Computed values

Within DFT (r2SCAN), the (110) surface of Ni₄PdPt₃ [P4mm, tetragonal] (9.5 Å thick) is found to have a WF of 5.13 eV.

A 2D slab of Sn₂Te₃ [R3̄m, rhombohedral] (layer count 1) was studied in MS1 (remark: doubtful), where its WF equals 4.81 eV.

Within EV93, the (010) surface of Ti₄MgN₅ [Immm, orthorhombic] (8.4 Å thick) is found to have a WF of 2.21 eV.

Within hybrid DFT (HSE06), the (100) surface of In₂Pd [Fddd, orthorhombic] (8.2 Å thick) is found to have a WF of 4.07 eV.

Within r2SCAN+rVV10, the (100) surface of MnFe2Ni3 [C2/m] (11.1 Å film) is found to have a WF of 4.20 eV.

The (100) surface of IrTi₂Si₂ [P4/mbm, tetragonal] (9.1 Å thick) was studied in DFT (PBEsol), where its WF equals 4.27 eV.

Within DFT (PBEsol), the (101̄0) surface of ZnNi₂PdSc₄ [R3̄m, rhombohedral] (3.9 Å thick) is found to have a WF of 3.06 eV.

Within TM, the (0001) surface of Pd₃Hf [R3̄m, rhombohedral] (4.6 Å thick) is found to have a WF of 4.81 eV.

Within SCAN+rVV10, the (110) surface of IrZrScMg [F4̄3m, cubic] (4.7 Å thick) is found to have a WF of 3.86 eV.

The (110) surface of Al₅NiPd₄ [P4/mmm, tetragonal] (8.5 Å thick) was studied in DFT (PBEsol), where its WF equals 4.84 eV.

The (100) surface of RuIn3 [P42/mnm] (14.0 Å film) was studied in r2SCAN+rVV10, where its WF equals 4.11 eV.

Within DFT (PBEsol), the (100) surface of Zr₃MgN₄ [I4/mmm, tetragonal] (4.5 Å thick) is found to have a WF of 2.08 eV.

Within rMS-RPBEl, the (001) surface of Al₂AuZr [Cmcm, orthorhombic] (13.4 Å thick) is found to have a WF of 4.15 eV.

A slab cut parallel to the (110) plane of Cu₂Au₈Mn (≈8-Å-thick layer with the outermost Au substituted by Ag, indices in the ordered crystal's lattice basis) was studied in DFT (r2SCAN), where its WF equals 4.47 eV.

The (100) surface of PtTe₅ [Cmmm, orthorhombic] (8.2 Å thick) was studied in hybrid DFT (HSE06), where its WF equals 4.83 eV.

The (110) surface of In₃Cu [P2₁/m, monoclinic] (10.6 Å thick) was studied in hybrid DFT (HSE06), where its WF equals 3.93 eV.

The (001) surface of α-Po (9.9 Å thick) was studied in DFT (PBEsol), where its WF equals 4.33 eV.

Within DFT (r2SCAN), a (110) film of ZrTaRu (about 11 Å thick, with Fe for the outermost Ru) is found to have a WF of 3.92 eV.

A slab cut parallel to the (110) plane of Cu₅Mg (thickness ≈ 10 Å, indexed as {311} in the underlying cubic cell, Ag substituted for the outermost Cu) was studied in DFT (r2SCAN), where its WF equals 4.24 eV.

Within rVV10, a sheet of Ti2ZrMoTe8 [P2/m] (2 layers) (remark: not the ground state) is found to have a WF of 4.96 eV.

The (010) surface of FeNb₈ [Fmmm, orthorhombic] (19.4 Å thick) was studied in HISS, where its WF equals 3.89 eV.

Within DFT (PBEsol), the (001) surface of Mg3PdIn [C2/m] (8.7 Å film) is found to have a WF of 4.02 eV.

Within DFT (r2SCAN), the (112̄0) surface of AlPdMgBa [R3m, rhombohedral] (4.5 Å thick) is found to have a WF of 3.11 eV.

Within optB88-vdW, the (110) surface of Ti2MoAu [Fm-3m] (8.9 Å film) is found to have a WF of 4.71 eV.